{"formula": "thermal ALD of Cu on Cu(111) using Cu(acac)2 and CH3CH(CH3)OH", "case": "doses: 10 Pa for 2 s then 100 Pa for 10 s, with 5 s purges, acac: acetylacetonate", "xc": "a mean-field microkinetic model on rev-vdW-DF2 (worse than guessing on published processes)", "remark": "this model missed its lab check; the precursor already loosens a ligand as it lands; the model has no sink for the precursor's carbon, so any that stays limits growth; no growth of Cu; that may be false, as this functional puts deposition too far uphill", "net areal density of Cu atoms added per cycle at 100 °C [atoms/nm²]": 0.0079}